{"formula": "gaseous C4F10", "case": "name: decafluorobutane", "xc": "binary-encounter-Bethe (BEB) theory on G0W0 levels//ωB97X-D3(BJ)", "remark": "not checked against measurements", "total electron-impact ionization cross section at 200 eV [Å²]": 15.7, "total electron-impact ionization cross section at 500 eV [Å²]": 10.6, "total electron-impact ionization cross section at 1000 eV [Å²]": 6.83}
{"formula": "gaseous ReO2F3", "case": "name: trifluorodioxorhenium", "xc": "binary-encounter-Bethe (BEB) theory on G0W0 levels//ωB97X-D3(BJ)", "remark": "not checked against measurements", "total electron-impact ionization cross section at 200 eV [Å²]": 9.33, "total electron-impact ionization cross section at 500 eV [Å²]": 6.14, "total electron-impact ionization cross section at 1000 eV [Å²]": 3.90}
{"formula": "gaseous HCN", "case": "name: hydrogen cyanide", "xc": "binary-encounter-Bethe (BEB) theory on G0W0 levels//ωB97X-D3(BJ)", "remark": "not checked against measurements", "total electron-impact ionization cross section at 200 eV [Å²]": 2.96, "total electron-impact ionization cross section at 500 eV [Å²]": 1.79, "total electron-impact ionization cross section at 1000 eV [Å²]": 1.10}
{"formula": "gaseous CHF2O", "case": "name: difluoromethoxy radical", "xc": "binary-encounter-Bethe (BEB) theory on G0W0 levels//ωB97X-D3(BJ)", "remark": "not checked against measurements", "total electron-impact ionization cross section at 200 eV [Å²]": 5.18, "total electron-impact ionization cross section at 500 eV [Å²]": 3.41, "total electron-impact ionization cross section at 1000 eV [Å²]": 2.17}